Computed values

Crystal	Symmetry	Case	Method	Remark	Surface energy γ [J m⁻²]
YB2C2	I4/mcm	(101) face, 6.4 Å film	optB86b-vdW	doubtful: it includes the strain energy of another functional's geometry	2.00